{"formula": "OsP4", "sg": "C222_1", "case": "lattice fixed to that of FeP4", "measured": "unstrained OsP4 (h, triclinic, P-1): band gap = 0.6 eV (powder, 450 to 500 K, thermal gap, twice the resistivity activation energy, resistivity vs temperature)", "xc": "OFR2", "computed smallest direct gap [eV]": 1.203}
{"formula": "PtS3SnTe", "sg": "P3m1", "xc": "HSE06", "computed band gap [eV]": 0.00}